{"formula": "bare Pt(111)", "case": "surface Pt atom (bonded to 9 Pt, and to Cl of the adsorbate; level with the adsorbate-free surface's top heavy atom; one of 4 alike) beside the adsorbed product of the step WCl5 → WCl4* + Cl*, coverage 0.94 per nm²", "xc": "PBEsol ΔSCF on r²SCAN+rVV10 geometries", "remark": "its lab check passed, but had no case like this; the program warned about the relaxation's electronic state; the product may have lower forms", "BE(Pt 4f7/2) relative to the Fermi edge with single-line experimental calibration [eV]": 70.93, "ΔBE(Pt 4f7/2) vs. the substrate peak [eV]": -0.14}